First-principles data

orthorhombic Ge2LaPd5 (space group #71); r2SCAN (remark: metallic, and in good metals electrons carry most of the heat); bulk/shear modulus ratio 3.04; compressional wave velocity 4.52 km/s; S-wave velocity V_S 2.16 km/s; Debye-averaged speed of sound 2.43 km/s; Debye temperature (Θ_D) 277 K; minimum phonon thermal conductivity 0.72 W/(m K)
Sr2W2N5 (space group C2/m); r2SCAN; bulk/shear modulus ratio 2.16; compressional wave velocity 5.04 km/s; S-wave velocity V_S 2.70 km/s; Debye-averaged speed of sound 3.01 km/s; Debye temperature (Θ_D) 359 K; minimum phonon thermal conductivity 0.93 W/(m K)
tetragonal FeGa8Y2 (space group #123); r2SCAN (remark: metallic, and in good metals electrons carry most of the heat); bulk/shear modulus ratio 1.53; compressional wave velocity 4.70 km/s; S-wave velocity V_S 2.78 km/s; Debye-averaged speed of sound 3.08 km/s; Debye temperature (Θ_D) 350 K; minimum phonon thermal conductivity 0.83 W/(m K)
TlCuPSe3 (space group P21/c); r2SCAN; bulk/shear modulus ratio 2.49; compressional wave velocity 2.49 km/s; S-wave velocity V_S 1.27 km/s; Debye-averaged speed of sound 1.43 km/s; Debye temperature (Θ_D) 144 K; minimum phonon thermal conductivity 0.32 W/(m K)